Simulation summary

compound	space group	system	theory	remark	mass-weighted lattice relaxation ΔQ between the -2 and -3 charge states [amu^½ Å]	maximum ionic displacement between the -2 and -3 charge states [Å]
alpha-quartz silicon(IV) oxide	P3_221	N_{i} center, net spin 1 μB at charge -2 and 0 μB at charge -3, in a metastable form at charge -3	DFT-r2SCAN	one charge is never the lowest (negative U); an unsure charge correction	9.60	0.67